formula	system	functional	remark	result
a-HfO2 with a surface OH coverage of 6.7 per nm²	reaction O-H* + HfCp(NMe2)3 → O-Hf(C5H5)(NMe2)2* + HNMe2 (HfCp(NMe2)3 = (cyclopentadienyl)tris(dimethylamido)hafnium) at a full inhibitor layer of trimethoxy(phenyl)silane (bound by SiPh(OMe)3 + H* → SiC8H11O2* + CH4O; 2.5 per nm²), 1.19 nm² cell, gas at 10 Pa	transition-state theory on r2SCAN+rVV10	not checked against measurements; a structure isn't fully relaxed; from a constrained structure, not a true saddle; one patch of a glass that a learned potential made; with estimated vibrations	log10 of the prefactor of the reaction from the adsorbed state in s⁻¹ (250 °C) 8.1; log10 of the rate constant of the reaction from the adsorbed state in s⁻¹ (250 °C) -47.8
clean W(110) surface	tetrakis(dimethylamido)hafnium adsorbed on a full inhibitor layer of octylphosphonic acid (bound by OctPO3H2 → PC8H18O3* + ½ H2; 5.4 per nm²), 1.48 nm² cell, gas at 10 Pa	transition-state theory on optB88-vdW//r2SCAN+rVV10	not checked against measurements; with estimated vibrations	log10 of the equilibrium fractional coverage by the intact molecule, ignoring reactions (250 °C) -8.1
Ru(0001), with a quarter layer of O in hcp hollows (2×2)	reaction Hf(OtBu)4 → C16H35HfO4* + H* (by C-H scission, on the surface's metal atoms; Hf(OtBu)4 = tetrakis(tert-butoxo)hafnium), 1.76 nm² cell	RPBE//r2SCAN+rVV10	r2SCAN+rVV10 missed its lab check on barriers; includes a rearrangement of the surface	activation barrier (from the adsorbed state) 0.58 eV
a-SiO2 with a surface OH coverage of 4.1 per nm²	reaction O-H* + Ru(EtCp)2 → O-Ru(EtCp)* + EtCpH (Ru(EtCp)2 = bis(ethylcyclopentadienyl)ruthenium) at a full inhibitor layer of (dimethylamino)dimethyl(3,3,3-trifluoropropyl)silane (bound by SiMe2(C2H4CF3)(NMe2) + H* → SiC5H10F3* + C2H7N; 2.1 per nm²), less one molecule per cell,, 1.45 nm² cell, gas at 10 Pa	transition-state theory on r2SCAN+rVV10	not checked against measurements; one patch of a glass that a learned potential made; the slab has a lower form; with estimated vibrations	Arrhenius activation energy of desorption of the gaseous product (250 °C) 1.36 eV; log10 of the prefactor of desorption of the gaseous product in s⁻¹ (250 °C) 20.5; log10 of the rate constant of desorption of the gaseous product in s⁻¹ (250 °C) 7.4
bare TiN(100)	tricarbonyl(trimethylenemethane)ruthenium adsorbed on a full inhibitor layer of 2,2,6,6-tetramethyl-3,5-heptanedione (enol) (bound by Hthd → C11H19O2* + ½ H2; 1.7 per nm²), less one molecule per cell,, 1.78 nm² cell	transition-state theory on optB88-vdW//r2SCAN+rVV10	not checked against measurements; its electronic state is in doubt; with estimated vibrations	Arrhenius activation energy of molecular desorption (250 °C) 1.35 eV; log10 of the rate constant of molecular desorption in s⁻¹ (150 °C) 3.6; log10 of the rate constant of molecular desorption in s⁻¹ (250 °C) 6.7; log10 of the rate constant of molecular desorption in s⁻¹ (350 °C) 8.7